DFT results

- monazite-type lanthanum arsenate (P2₁/c), T/K = 600: r2SCAN lattice contribution to the thermal conductivity 1.6 W m⁻¹ K⁻¹, κL (isotopically pure) 1.6 W m⁻¹ K⁻¹, lattice contribution to the thermal conductivity with 100 nm grains 1.5 W m⁻¹ K⁻¹, thermal diffusivity of the lattice 0.58 mm²/s, ρc_v 2.72 MJ/(m³ K), heat-capacity-weighted anharmonic linewidth-to-frequency ratio in percent 4.9